First-principles data

Formula  System  Functional  Remark  ΔE(9→top), negative when favorable [eV]  Second-layer (first subsurface layer) segregation energy, referenced to the ninth layer, negative if favourable [eV]  Layer-9-to-layer-3 segregation energy, inter-row position, negative values favour segregation [eV]  Segregation energy to the 3rd atomic layer from the 9th, under a dimer row (negative = energetically favored) [eV]  Segregation energy from the ninth to the fourth atomic layer (between the dimer rows), negative if favourable [eV]  Segregation energy from layer 9 to layer 4 (beneath a dimer row), negative if favorable [eV]
chlorine-covered silicon (001) 2×1 surface  neutral Ge atom on Si's site, 2.36 nm² surface cell  r²SCAN+rVV10  this method missed its lab check  0.32  -0.03  -0.02  0.02  -0.03  0.03